First-principles data

Calculations on an NbOI2-type monolayer of TaOClBr (Cl above, Br below) (relaxed from a polar start) with PBEsol (remark: the same calculation in r2SCAN+rVV10 missed its lab check; it has no polar well) yield a metal polar displacement along the M–O chain axis of 0.000 angstrom.